DFT results

DFT-HSE06 gives the (100) surface of YAu4 (space group C2/m) (10.0 Å film) (remark: doubtful: it includes the strain energy of another functional's geometry) an E_surf of 1.3 J/m^2.
vdW-DF3-opt2 predicts that Sc substituting for Hf in Hf2Ni2AlSb (space group Fdd2) (1 in 8) has a substitutional energy of 0.1 eV.